ordered Si0.5Ge0.5 in P3m1, trigonal, (11-20) face, film thickness: 7.9 Å, termination: H | MS2 | ionization energy 4.88 eV
Mo3Se2S4, neutral selenium vacancy in a sheet, simulation box of 36 atoms | HSE06 (remark: doubtful) | ionization energy 5.97 eV
high-temperature clinoenstatite (MgSiO3), (001) face, 5.0-Å-thick slab | PBE | ionization energy 5.75 eV
rock-salt SnTe in Fm-3m, (001) surface, 16.0 Å film | PBE | ionization energy 4.17 eV
ordered AlP0.5As0.5 in P3m1, trigonal, (11-20) face, 3.9-Å-thick slab | LDA | ionization energy 6.02 eV
ordered Sn0.5Ge0.5Se0.5Te0.5 in R3m, rhombohedral, (11-20) face, 6.3-Å-thick slab | HSE06@PBE | ionization energy 5.02 eV
Bi2O2Se in I4/mmm, tetragonal, (101) face, 7.4-Å-thick slab | r2SCAN+D4 | ionization energy 4.90 eV [observed: Bi2O2Se (I4/mmm): ionisation energy 5.1 eV (n-type, valence band level)]
BiSbTe2Se in R3m, sheet, 2 layers | HSE06@PBE (remark: doubtful) | ionization energy 5.56 eV
Sb2Te3, neutral tellurium vacancy (6-fold site) in a sheet, simulation box of 35 atoms | PBE (remark: doubtful) | ionization energy 4.42 eV
CdPTe3 in R-3, sheet, 1 layer | PW91 | ionization energy 5.12 eV
wolframite-type MgWO4 in P2/c, (010) surface, 5.8 Å film | PBE | ionization energy 7.14 eV
RbO in Immm, orthorhombic, (100) face, 8.3-Å-thick slab | HSE06@PBE | ionization energy 3.24 eV